DFT results

compound & space group & system & theory & a-axis length [angstrom] & cell length c [angstrom] & mean dopant–neighbour distance over the 6 closest atoms [angstrom] & atomic volume change ΔΩ/Ω0 [%] \\
\hline
Pt2Si3 & P63/mmc & Bi dopant on a Si site (6-fold site), with 2.38% bismuth & r2SCAN & 3.928 & 12.05 & 2.799 & 1.285 \\